Calculated properties

Q: What does RPBE give for the Se_{N} defect in B1 AlN (substitution level 1/16) (remark: doubtful: it includes the strain energy of another functional's geometry)?
A: The ΔE_sub is 8.71 eV.

Q: What does PBEsol give for the Ga_{Si} defect in trigonal TiSiO4 [No. 150] (substitution level 1/6)?
A: The ΔE_sub is 5.59 eV.

Q: What does PBEsol give for the Ta_{Hf} defect in C15 HfV2 (substitution level 1/8)?
A: The ΔE_sub is -0.37 eV.

Task: estimate the PBE result for the S_{N} defect (next to 1 Ga and 3 In) in hexagonal In2GaN3 [No. 186] (substitution level 1/18) (remark: doubtful: it includes the strain energy of another functional's geometry).
Answer: ΔE_sub 0.21 eV

Q: What does r²SCAN+SOC give for Mg substituting for In in Ti2InC [P63/mmc] (1 in 8) (remark: doubtful: it includes the strain energy of another functional's geometry)?
A: The ΔE_sub is 0.82 eV.

Task: estimate the SevenNet-l3i5 (machine-learned potential) result for vanadium incorporated on the chromium sublattice in tetragonal CrSi2 [No. 139] (substitution level 1/9).
Answer: ΔE_sub 0.12 eV

Task: estimate the SevenNet-l3i5 (machine-learned potential) result for the F_{O} defect (site 2 of 4) in rhombohedral MgAl2O4 [No. 160] (substitution level 1/16).
Answer: ΔE_sub 2.27 eV

Q: What does PBE give for Nb substituting for W in Na2SnWO6 [R-3] (1 in 4) (remark: doubtful: it includes the strain energy of another functional's geometry)?
A: The ΔE_sub is 0.23 eV.

Q: What does LDA give for N substituting for S in Cd3S2Se [P-3m1] (1 in 8) (remark: doubtful: it includes the strain energy of another functional's geometry)?
A: The ΔE_sub is 3.38 eV.

Task: estimate the PBEsol result for Zr substituting for Ca in CaMg2 [P63/mmc] (1 in 12) (remark: doubtful).
Answer: ΔE_sub 1.39 eV

Q: What does r²SCAN give for the Bi_{Se} defect (site 4 of 5) in a sheet of Sn3SSe5 (substitution level 1/15)?
A: The ΔE_sub is 1.98 eV.

Task: estimate the PBEsol result for the Ag_{Au} defect (site 1 of 3) in rhombohedral AuCuSn2 [No. 146] (substitution level 1/6).
Answer: ΔE_sub 0.45 eV